Calculated properties

## cubic Fe2CoSn (space group F-43m)
r²SCAN results
shortest Fe–Co distance: 2.59 Å
smallest iron–iron separation d_min: 2.59 Å
shortest Fe–Sn distance: 2.59 Å